{"compound": "CdZn2Te3", "space_group": "I-4m2", "method": "LDA", "remark": "without LO-TO splitting", "highest optical phonon frequency at Γ [cm⁻¹]": 203}